First-principles data

We ran DFT (r2SCAN) on Si [P41212] (no spin) and found that its energy of formation is 0.05 eV/atom.

We ran DFT (PBE) on Y3BiTe6 [Pm] and found that its energy of formation is -1.10 eV/atom.

We ran r2SCAN+rVV10 on ThI₃F [#12] and found that its energy of formation is -2.17 eV/atom.

When Ca2Al2(B2O5)(BO3)2 [C2/c] is calculated with DFT (r2SCAN), the energy of formation is -2.96 eV/atom.

We ran DFT (r2SCAN) on Ti₃Nb₂RhSn₃ [#193] and found that its energy of formation is -0.38 eV/atom.

We ran r2SCANh on ordered ZnSiAs₀.₅P₁.₅ [#17] and found that its energy of formation is -0.38 eV/atom.

When Sr₅La₂Mn₂O₁₀ [#6] is calculated with r2SCAN+U, the energy of formation is -2.92 eV/atom.

We ran r2SCAN+rVV10 on GeC₄F₃ [#1] and found that its energy of formation is -1.18 eV/atom.

When RbCdAs [#129] is calculated with r2SCAN+rVV10, the energy of formation is -0.54 eV/atom.

When CsAs₂F₇ [#2] is calculated with DFT (r2SCAN), the energy of formation is -2.45 eV/atom.

When Mn₂NbSn [#131] is calculated with DFT (r2SCAN), the energy of formation is -0.04 eV/atom.

We ran r2SCANh on half-Heusler LiMgAs and found that its energy of formation is -0.92 eV/atom.

We ran DFT (PBE) on BaB2Se4 [Cc] and found that its energy of formation is -0.73 eV/atom.

When NpPd₂Ge₂ [#139] is calculated with DFT (PBE), the energy of formation is -0.46 eV/atom.

We ran DFT (r2SCAN) on Pb₃Ta₂Se₃ [#187] (no spin) and found that its energy of formation is -0.51 eV/atom.

When La₈Mn₃Fe₄O₂₄ [#148] is calculated with r2SCAN+U, the energy of formation is -2.88 eV/atom.

We ran DFT (PBE) on Os₂Al₃ [#139] and found that its energy of formation is -0.47 eV/atom.

When Ta₃B₃C [#63] is calculated with DFT (r2SCAN), the energy of formation is -0.76 eV/atom.

When Sc₆BeP₂ [#189] is calculated with DFT (r2SCAN), the energy of formation is -0.77 eV/atom.

When ZnNiO2 [P4/mmm] is calculated with r2SCAN+U+rVV10, the energy of formation is -1.42 eV/atom.

We ran r2SCAN+rVV10 on Hg2S [Cmcm] and found that its energy of formation is -0.10 eV/atom.

When YbAgSb [Pnma] is calculated with DFT (r2SCAN), the energy of formation is -0.77 eV/atom.

We ran r2SCAN+rVV10 on AuCl [#72] and found that its energy of formation is -0.26 eV/atom. Measurements on AuCl (I41/amd) find a formation enthalpy of -35 kJ/mol (298 K).

When marcasite RuP₂ is calculated with r2SCAN+rVV10, the energy of formation is -0.70 eV/atom.

We ran DFT (r2SCAN) on NaNi₃O₆ [#162] and found that its energy of formation is -1.15 eV/atom.

When Fe₃Pt [#166] is calculated with DFT (r2SCAN), the energy of formation is -0.15 eV/atom.

We ran hybrid DFT (HSE06) on ZnAl₂Se₄ [#82] and found that its energy of formation is -0.99 eV/atom.

When Na₂PdF₄ [#123] is calculated with r2SCAN+rVV10, the energy of formation is -2.28 eV/atom.

When KZn₃Sb₂As [#129] is calculated with r2SCAN+rVV10, the energy of formation is -0.19 eV/atom.

We ran DFT (r2SCAN) on Y₄PtGa₁₂ [#229] and found that its energy of formation is -0.67 eV/atom.

We ran DFT (r2SCAN) on BaAuGa [#198] and found that its energy of formation is -0.74 eV/atom.

We ran DFT (r2SCAN) on Sr₂FeTiO₆ [#166] and found that its energy of formation is -2.84 eV/atom.